Task: estimate the DFT-PBE result for rhombohedral Pb<sub>2</sub>BiTaO<sub>6</sub> (space group No. 148) (uniaxial strain ∥ [11-20]: +1%).
Answer: mean transverse strain -0.352 %

Task: estimate the DFT-PBEsol result for chalcopyrite-type zinc tin antimonide (uniaxial strain ∥ [001]: -0.8%).
Answer: mean transverse strain 0.295 %

Task: estimate the DFT-PBEsol result for MgSnAs2 (space group R3m) (-0.75% uniaxial strain along [11-20]).
Answer: mean transverse strain 0.257 %

Q: What does DFT-r2SCAN give for hexagonal Pd<sub>6</sub>AlBBi (space group No. 174) (uniaxial strain ∥ [0001]: -3.6%)?
A: The mean transverse strain is 1.441 %.

Q: What does PBE+D3(BJ) give for rhombohedral PbMg<sub>2</sub>I<sub>6</sub> (space group No. 160) (uniaxial strain ∥ [0001]: -0.8%)?
A: The mean transverse strain is 0.120 %.

Task: estimate the DFT-PBE result for rhombohedral Li<sub>2</sub>TaNbO<sub>6</sub> (space group No. 148) (uniaxial strain ∥ [1-100]: -1.5%).
Answer: mean transverse strain 0.325 %

Task: estimate the DFT-PBE result for rhombohedral GeSi<sub>6</sub>C<sub>6</sub>Sn (space group No. 160) (uniaxial strain ∥ [11-20]: -1%).
Answer: mean transverse strain 0.180 %

Q: What does rev-vdW-DF2 give for trigonal GST225 (uniaxial strain ∥ [1-100]: +1%)?
A: The mean transverse strain is -0.296 %.

Q: What does DFT-PBEsol give for AlB2-type yttrium diboride (uniaxial strain ∥ [1-100]: -0.75%)?
A: The mean transverse strain is 0.111 %.

Task: estimate the DFT-r2SCAN result for YLuAl2O6 (space group P-3m1) (+3.6% axial strain in the [0001] direction).
Answer: mean transverse strain -1.298 %

Task: estimate the DFT-PBEsol result for trigonal Au<sub>4</sub>CuAgSn<sub>6</sub> (space group No. 156) (uniaxial strain ∥ [0001]: +1.5%).
Answer: mean transverse strain -0.434 %

Q: What does PBE+D3(BJ) give for trigonal In<sub>2</sub>AlGaSSe<sub>3</sub> (space group No. 156) (uniaxial strain ∥ [1-100]: +1.6%)?
A: The mean transverse strain is -0.376 %.

Q: What does DFT-PBEsol give for tetragonal TlCu<sub>4</sub>Se<sub>3</sub> (space group No. 123) (uniaxial strain ∥ [001]: -3%)?
A: The mean transverse strain is 1.304 %.

Q: What does DFT-r2SCAN give for trigonal Ga<sub>4</sub>Al<sub>2</sub>P<sub>3</sub>As<sub>3</sub> (space group No. 156) (uniaxial strain ∥ [11-20]: +1%)?
A: The mean transverse strain is -0.222 %.

Q: What does DFT-r2SCAN give for rhombohedral ordered ZnSe<sub>0.5</sub>Te<sub>0.5</sub> (space group No. 160) (uniaxial strain ∥ [0001]: +2%)?
A: The mean transverse strain is -0.496 %.

Task: estimate the DFT-PBEsol result for Ga2AlP2As (space group P3m1) (+2% uniaxial strain along [1-100]).
Answer: mean transverse strain -0.460 %